We ran PBEsol on TiTaAl2(213) surface [I4/mmm] and found that its surface energy is 2.24 J/m2. When Na2W3S4(10-11) surface [R-3] is calculated with r2SCAN (remark: perhaps lowered by a distortion), the surface energy is 0.70 J/m2.